Computed values

Compound  Symmetry  Method  Result
Ag1 Ga4 Pt3 Y2  P-4m2, #115  DFT-r2SCAN  mean atoms-in-molecules (AIM) basin volume for Y 16.0 Å3; mean atoms-in-molecules (AIM) basin volume for Pt 25.6 Å3; mean atoms-in-molecules (AIM) basin volume for Ag 19.4 Å3; mean atoms-in-molecules (AIM) basin volume for Ga 14.6 Å3
Ir1 Pt2 Sn4  R-3m, #166  DFT-r2SCAN  mean atoms-in-molecules (AIM) basin volume for Ir 22.1 Å3; mean atoms-in-molecules (AIM) basin volume for Pt 23.5 Å3; mean atoms-in-molecules (AIM) basin volume for Sn 19.5 Å3
K5MnH8  Cmmm  DFT-r2SCAN  mean atoms-in-molecules (AIM) basin volume for K 23.2 Å3; mean atoms-in-molecules (AIM) basin volume for Mn 12.5 Å3; mean atoms-in-molecules (AIM) basin volume for H 15.0 Å3
Ru1 Y8 Zn2  C2/m, #12  DFT-r2SCAN  mean atoms-in-molecules (AIM) basin volume for Y 21.5 Å3; mean atoms-in-molecules (AIM) basin volume for Ru 44.6 Å3; mean atoms-in-molecules (AIM) basin volume for Zn 37.8 Å3
dimorphite (As4S3)  -  r2SCAN+rVV10  mean atoms-in-molecules (AIM) basin volume for As 24.8 Å3; mean atoms-in-molecules (AIM) basin volume for S 28.7 Å3
Pd1 Ru1 Y2  P4/mmm, #123  DFT-r2SCAN  mean atoms-in-molecules (AIM) basin volume for Y 14.8 Å3; mean atoms-in-molecules (AIM) basin volume for Ru 26.6 Å3; mean atoms-in-molecules (AIM) basin volume for Pd 25.2 Å3
Ge2 In1 Sc2  P4/mbm, #127  DFT-r2SCAN  mean atoms-in-molecules (AIM) basin volume for Sc 12.2 Å3; mean atoms-in-molecules (AIM) basin volume for In 25.0 Å3; mean atoms-in-molecules (AIM) basin volume for Ge 24.7 Å3
F1 Mn1 Nb1 O3  P21/m, #11  r2SCAN+U  mean atoms-in-molecules (AIM) basin volume for Mn 10.6 Å3; mean atoms-in-molecules (AIM) basin volume for Nb 9.5 Å3; mean atoms-in-molecules (AIM) basin volume for O 14.5 Å3; mean atoms-in-molecules (AIM) basin volume for F 13.6 Å3